Simulation summary

r²SCAN+rVV10 predicts that the etch step (*Ge)SiH2(OH) + HF(g) + H2O(g) → *GeH + H2O(g) + SiH2F(OH)(g) (HF breaking the last Si-Ge back bond, with H2O as the proton's relay) on Ge(111), with one H on each top Ge atom (1.25 nm² cell) (remark: this method missed its lab check on barriers) has an energy barrier from the adsorbed reactants to the transition state of 0.95 eV, an energy of the transition state with respect to the infinitely separated reactants of -0.01 eV and an energy barrier for the back reaction from the adsorbed product complex of 1.53 eV.

RPBE//r²SCAN+rVV10 predicts that the reaction O-H* + MgCp2 → O-Mg(C5H5)* + CpH (first ligand exchange) on hydroxylated α-Al2O3(0001), with 15.3 bridging OH per nm² (1.37 nm² cell) (remark: r2SCAN+rVV10 missed its lab check on barriers; a higher saddle may lie on the way) has a forward barrier, highest climb from a minimum to a saddle point of 0.64 eV.

HSE06-D3(BJ)//r²SCAN+rVV10 with a ωB97M-V cluster correction predicts that the etch step (*O)3SiCl + HF(g) + H2O(g) → (*O)2SiClF + *OH + H2O(g) (HF breaking the Si-O back bond, with H2O as the proton's relay) on SiO2(101) (α-cristobalite, 4.9 Cl/nm²) (simulation box with 1.63 nm² in-plane area) (remark: r2SCAN+rVV10 missed its lab check on barriers) has an energy barrier from the adsorbed reactants to the transition state of 0.97 eV and an energy of the transition state with respect to the infinitely separated reactants of 0.26 eV.

HSE06-D3(BJ)//r²SCAN+rVV10 gives the reaction O-H* + O-Ga(OH)2* → (O)2Ga(OH)* + H2O (condensation; following O-H* + GaMe3 → O-GaMe2* + CH4 and then O-GaMe2* + H2O → O-GaMe(OH)* + CH4 and then O-GaMe(OH)* + H2O → O-Ga(OH)2* + CH4; the grafted Ga is bonded to one O and one OH of the surface) on hydroxylated β-Ga2O3(010), with 5.8 terminal OH and 5.8 bridging OH per nm² (1.37 nm² cell) (remark: not checked against measurements; a higher saddle may lie on the way; may be largely strain) an activation barrier of 0.50 eV and a reverse barrier height with respect to the products in their adsorbed state of 0.05 eV.

RPBE//r²SCAN+rVV10 predicts that the etch step (*N)2(*NH)SiF + COF2(g) → (*N)2SiF2 + *NH(COF) (COF2 breaking the Si-N back bond (to *NH)) on β-Si3N4(0001) at surface densities of 6.0 F nm⁻² and 6.0 NH nm⁻² (simulation box with 1.50 nm² in-plane area) (remark: r2SCAN+rVV10 missed its lab check on barriers) has an energy barrier from the adsorbed reactants to the transition state of 3.14 eV, an energy of the transition state with respect to the infinitely separated reactants of 3.29 eV, a ΔE‡_rev of 0.36 eV and an effective barrier (largest energy rise from an earlier to a later state along the pathway) of 3.29 eV.

ωB97M-V//r²SCAN+rVV10 gives the reaction O-H* + InMe3 → O-InMe2* + CH4 (first ligand exchange) on hydroxylated monoclinic ZrO2(-111), with 2.3 terminal OH, 2.3 bridging OH and 2.3 H2O per nm² (1.33 nm² cell) (remark: r2SCAN+rVV10 missed its lab check on barriers; other bonds change too) an activation barrier from the adsorbed state of 0.77 eV and an energetic span δE, max(Ej − Ei) with state j after state i, desorption included of 0.77 eV.

r²SCAN+rVV10 predicts that the etch step (*Si)(*SiH)2SiBr + H2O(g) → (*Si)(*SiH)SiBr(OH) + *SiH2 (H2O breaking the Si-Si chain bond) on H-terminated Si(110) (one H per surface Si atom) (simulation box with 1.25 nm² in-plane area) (remark: this method missed its lab check on barriers) has an energy barrier from the adsorbed reactants to the transition state of 2.41 eV, an energy of the transition state with respect to the infinitely separated reactants of 2.22 eV and a ΔE‡_rev of 1.57 eV.

RPBE//r²SCAN+rVV10 gives the ligand transfer F* + B(CH3)3 → CH3* + BF(CH3)2, which hands CH3 to a top Al atom (originally bonded to 4 F and 2 O) on amorphous AlOF (1.39 nm² cell) (remark: r2SCAN+rVV10 missed its lab check on barriers; one site of one small amorphous model; the starting site has a lower form) an intrinsic activation energy (relative to the adsorbed reactant) of 1.63 eV, an ETS − E_separated reactants of 2.18 eV and an energy barrier of the back reaction from the adsorbed products of 0.17 eV.

r²SCAN+rVV10 predicts that the reaction In(CH3)2* → InCH3* + CH3* (decomposition of an adsorbed fragment; the group's CH3 moves to a surface Al atom that is three or more bonds from its site, and its In atom bonds to a surface N atom that is two bonds from its site) at two bonded surface atoms (Al-H and N-In(CH3)2) on otherwise clean AlN(10-10) (simulation box cross-sectional area: 1.23 nm2) (remark: this method missed its lab check on barriers; the saddle may be that of another motion) has an activation energy of 0.09 eV and a ΔE‡_rev of 0.44 eV.

r²SCAN+rVV10 gives the reaction H2S → SH* + H* (dissociative adsorption) on bare InP(110) surface (slab model with a 1.47 nm² lateral cell) (remark: this method missed its lab check on barriers) an activation barrier from the adsorbed state of 0.85 eV, an ETS − E(separated reactants) of -0.04 eV and a backward reaction barrier of 1.12 eV.

rev-vdW-DF2//r²SCAN+rVV10 gives the reaction H2S → SH* + H* (dissociative adsorption) on unpassivated monoclinic WO3(001) surface (slab model with a 1.08 nm² lateral cell) (remark: r2SCAN+rVV10 missed its lab check on barriers) an activation barrier from the adsorbed state of 0.97 eV, an ETS − E(separated reactants) of 0.20 eV, a backward reaction barrier of -0.01 eV and an overall reaction barrier, maximum energy rise from any state to a subsequent state of 0.98 eV.

RPBE//r²SCAN+rVV10 gives the ligand transfer F* + AlCl(CH3)2 → CH3* + AlFCl(CH3), which hands CH3 to a top Y atom (originally bonded to 3 O and 3 F) on fluorinated (111)-oriented slab of bixbyite Y2O3 with 3.1 × 10¹⁴ fluorine atoms per cm² (periodic surface cell, 1.94 nm² in area) (remark: r2SCAN+rVV10 missed its lab check on barriers; no saddle was found; the ligand ends on another atom; the reagent may bind far more strongly at the surface's O) an intrinsic activation energy (relative to the adsorbed reactant) of 2.26 eV.

HSE06-D3(BJ)//r²SCAN+rVV10 with a ωB97M-V cluster correction predicts that the etch step (*GeH)(*Si)2Si(OH) + HF(g) + H2O(g) → (*GeH)(*Si)SiF(OH) + *SiH + H2O(g) (HF breaking the Si-Si back bond, with H2O as the proton's relay) on slab of Si0.5Ge0.5(100) with OH and H bonded to the Si and Ge atoms of each dimer, respectively, on alternating sides of the row (reactant geometry at Si: r(Si–O) = 1.66, r(Si–Si) = 2.35 and 2.36, r(Si–Ge) = 2.47 Å, scissile bond 2.35 Å, A_cell = 1.22 nm²) (remark: r2SCAN+rVV10 missed its lab check on barriers; one random arrangement of the alloy; other bonds change too) has an energy barrier from the adsorbed reactants to the transition state of 1.75 eV, an energy of the transition state with respect to the infinitely separated reactants of 0.55 eV, an energy barrier for the back reaction from the adsorbed product complex of 1.86 eV and a maximum energy increase from any state to any later state along the reaction path, counting desorption of 1.75 eV.

HSE06-D3(BJ)//r²SCAN+rVV10 gives the reaction PH2C(CH3)3(g) → PHC(CH3)3* + H* (dissociative adsorption; PHC(CH3)3 goes to the Al atom and H to the As atom) at two bonded surface atoms (bare Al and bare As) on bare AlAs(110) (simulation box cross-sectional area: 1.36 nm2) (remark: r2SCAN+rVV10 missed its lab check on barriers) an Ea (from the adsorbed state) of 1.54 eV, a barrier height measured from the separated reactants of -0.06 eV and a ΔE‡_rev of 0.66 eV.

r²SCAN on r²SCAN+rVV10 geometries predicts that the reaction Ta-O + CH3OH → Ta-OCH3 + H-O of one molecule with one Ta-O bond in a-Ta2O5 (scission of a representative 2.11 Å bond, with 6 O around the attacked tantalum and 3 Ta around the leaving oxygen, whose other bonds lie 104° and 127° from it) (remark: barely checked against measurements; a learned potential made the glass; other bonds change too; probably about 0.2 eV too low, to judge by coupled cluster on molecules; the search is unsure in glasses with a metal; the attacked bond doesn't fully break) has an Ea (from the molecule's lowest state next to the bond) of 0.74 eV.

HSE06-D3(BJ)//r²SCAN+rVV10 gives the reaction ZnEt2 → ZnEt* + Et* (dissociative adsorption) on uncovered rutile TiO2(110) (slab model with a 1.15 nm² lateral cell) (remark: r2SCAN+rVV10 missed its lab check on barriers; sensitive to the slab's thickness) an activation barrier from the adsorbed state of 0.23 eV, an ETS − E(separated reactants) of -0.90 eV, a backward reaction barrier of 0.76 eV and an overall reaction barrier, maximum energy rise from any state to a subsequent state of 0.23 eV.

rev-vdW-DF2//r²SCAN+rVV10 predicts that the reaction C (second layer) + Si (top layer) → C (top layer) + Si (second layer) (direct exchange between the top two layers; the two bonded atoms swap places directly, with no adatom or vacancy to help) on clean Si(001)-2×1 (2.36 nm² cell) (remark: not checked against measurements; a bare dimer is flat rather than buckled in some state; a structure isn't fully relaxed; its electronic state is in doubt; the reference surface relaxed to a lower form) has a forward barrier, highest climb from a minimum to a saddle point of 1.79 eV and a ΔE‡_rev, largest rise from a minimum to a saddle of 2.17 eV.

HSE06-D3(BJ)//r²SCAN+rVV10 gives the etch step *AsH2 + *AsH → *As + AsH3(g) (AsH3 forming from AsH2 and a neighbouring AsH; once the site has reacted with 3 HBr) on bare InAs(110) surface (periodic surface cell, 1.57 nm² in area) (remark: not checked against measurements; a higher saddle may lie on the way; the initial surface may have a lower form) an activation barrier of 1.52 eV and an energy barrier of the back reaction from the adsorbed products of 0.60 eV.

rev-vdW-DF2 on r²SCAN+rVV10 geometries gives the reaction As-Se + NH3 → As-NH2 + H-Se of one molecule with one As-Se bond in a-As2Se3 (one representative site, d(As–Se) = 2.41 Å, ∠As–Se–As = 94°, attacked As bound to 3 Se, leaving Se to 2 As) (remark: barely checked against measurements; a learned potential made the glass; other bonds change too; probably about 0.2 eV too low, to judge by coupled cluster on molecules; includes the molecule's move from another atom, where it may react more easily; a higher saddle may lie on the way) an Ea (from the molecule's lowest state next to the bond) of 1.79 eV.

r²SCAN+rVV10 gives the reaction Pt(MeCp)Me3 → Pt(MeCp)Me2* + Me* (dissociative adsorption) on clean (0001) surface of Ru (slab model with a 1.01 nm² lateral cell) (remark: this method missed its lab check on barriers; a barrierless path may exist; a higher saddle may lie on the way; a lower path may exist; the path was followed in a higher electronic state) an activation barrier from the adsorbed state of 0.90 eV and an overall reaction barrier, maximum energy rise from any state to a subsequent state of 0.90 eV.

r²SCAN+rVV10 gives the reaction Ga(C2H5)3(g) + H* → Ga(C2H5)2* + C2H6(g) (exchange with a surface group; the molecule's C atom bonds to the surface group's H atom, and the rest of the molecule stays on the surface) at a surface In atom on H/InN(0001) (0.75 ML H coverage, 1.30 nm² surface cell) (remark: not checked against measurements) an activation barrier from the adsorbed state of 1.13 eV, an ETS − E(separated reactants) of -0.17 eV, a reverse barrier height with respect to the products in their adsorbed state of 1.89 eV and an energetic span δE, max(Ej − Ei) with state j after state i, desorption included of 1.13 eV.

r²SCAN on r²SCAN+rVV10 geometries gives the reaction Al-O + CH3OH → Al-OCH3 + H-O of one molecule with one Al-O bond in a-LaAlO3 (one typical scissile bond of 1.81 Å, first coordination shell of the attacked Al: 4 O, of the leaving O: 2 Al, 2 La at 94°, 97° and 158° from the bond) (remark: barely checked against measurements; a learned potential made the glass; other bonds change too; probably about 0.2 eV too low, to judge by coupled cluster on molecules; the search is unsure in glasses with a metal; includes the molecule's move from another atom, where it may react more easily; the attacked bond doesn't fully break) an Ea (from the molecule's lowest state next to the bond) of 1.07 eV.

RPBE//r²SCAN+rVV10 gives the reaction Zn(C2H5)2(g) → ZnC2H5* + C2H5* (dissociative adsorption; ZnC2H5 goes to the Sb atom and C2H5 to the In atom) at two bonded surface atoms (bare In and bare Sb) on clean InSb(110) (1.80 nm² cell) (remark: r2SCAN+rVV10 missed its lab check on barriers) an activation barrier from the adsorbed state of 0.35 eV, an ETS − E(separated reactants) of 0.67 eV, a backward reaction barrier of 0.62 eV and an overall reaction barrier, maximum energy rise from any state to a subsequent state of 0.67 eV.

HSE06-D3(BJ)//r²SCAN+rVV10 gives the etch step *Zn + *SH + HCl(g) + H2O(g) → *Zn-Cl + H2O(g) + H2S(g) (HCl turning SH into H2S, with H2O as the proton's relay) on zinc-blende ZnS(110), one H2S per outermost Zn, one in three present as SH + H (periodic surface cell, 1.22 nm² in area) (remark: not checked against measurements; the reference surface relaxed to a lower form) an intrinsic activation energy (relative to the adsorbed reactant) of 0.66 eV, an ETS − E_separated reactants of -0.29 eV and a reverse activation energy from an intermediate of 0.12 eV.